## hexagonal intermetallic TiBi [P6₃/mmc], initial structure: P63/mmc
HSE06 results
electronic density of states near the Fermi level (within about 0.2 eV): 0.624 states/eV per atom

## cubic intermetallic Pt₇Al [Fm3̄m], [111] axis strained uniaxially by +3%
r2SCAN results
remark: doubtful: the average over energy may be far from the value at the Fermi level itself, and can even change the other way
electronic density of states near the Fermi level (within about 0.2 eV): 1.012 states/eV per atom

## monoclinic intermetallic Cu₂InBi₂ [P2₁/m], lattice fixed to that of Au₂InBi₂
WC results
remark: doubtful
electronic density of states near the Fermi level (within about 0.2 eV): 0.412 states/eV per atom

## tetragonal intermetallic MgTiRh₄Zn₂ [P4/mmm], [100]–[001] shear strain: +1.2%
MGGAC results
electronic density of states near the Fermi level (within about 0.2 eV): 0.350 states/eV per atom